a-InGaZnO<sub>4</sub> model prepared by cooling at 3 K/ps, O atom (bonded to 1 Ga and 3 Zn; 3.03 Å from the defect) at an O vacancy (charge 0; the missing O was bonded to 2 Ga and 1 Zn; nearest metals Zn at 1.4 Å, Ga at 1.6 Å, Ga at 2.6 Å, Ga at 3.2 Å and Zn at 3.5 Å) / r2SCAN (remark: not checked against measurements; a learned potential made the glass; with the core hole its sign may differ) / initial-state oxygen 1s core-electron binding energy minus its mean value in the film without defects -0.11 eV / change in the atom's initial-state O 1s binding energy on introducing the defect -0.42 eV